Task: estimate the r²SCAN result for CuI (copper monoiodide) (space group #216) (in tension along [110], other stresses relaxed).
Answer: d(Cu–I) of the most stretched bond at tensile strain ε = 0% 2.604 Å, d(Cu–I) of the most stretched bond at tensile strain ε = 1% 2.608 Å, d(Cu–I) of the most stretched bond at tensile strain ε = 2.5% 2.615 Å, d(Cu–I) of the most stretched bond at tensile strain ε = 5% 2.631 Å, d(Cu–I) of the most stretched bond at tensile strain ε = 7.5% 2.652 Å and d(Cu–I) of the most stretched bond at tensile strain ε = 10% 2.677 Å